First-principles data

Zr5Ru4In (P4/mmm), -2.4% uniaxial strain along [100]; DFT-r2SCAN; c-axis lattice parameter 17.67 angstrom; D_calc 8.915 g/cm³; mean NN distance 2.836 angstrom; minimum distance from Zr to its nearest neighbors 2.791 angstrom; d_max from Zr to its first coordination shell 3.301 angstrom; average lateral strain 0.869 %